DFT results

Task: estimate the r²SCAN on HSE06 geometries result for the complex formed by substitutional carbon on the aluminum site and substitutional yttrium on the aluminum site in alpha-aluminium oxide (charge 0, spin 1/2, about C1 symmetry, nucleus: O with 1 C at 1.39 Å and 3 Al at 1.99 to 2.20 Å, 1.39 Å from the atom with the most spin).
Answer: oxygen-17 quadrupole coupling constant (QCC) -9.08 MHz and Voronoi spin population of the atom 0.065 electrons